Calculated properties

| Compound | Symmetry | Method | Electrons per atom (filled shells, Ba 5p) | Band centre from the valence band top (filled shells, Ba 5p) [eV] | Electrons per atom (filled shells, Mn 3d) | Band centre from the valence band top (filled shells, Mn 3d) [eV] | Electrons per atom (filled shells, Fe 3d) | Band centre from the valence band top (filled shells, Fe 3d) [eV] |
|---|---|---|---|---|---|---|---|---|
| Fe2MnCaBa2F14 | C2/c, no. 15 | r2SCAN+U | 6.0 | -11.36 | 5.1 | -1.90 | 5.5 | -7.17 |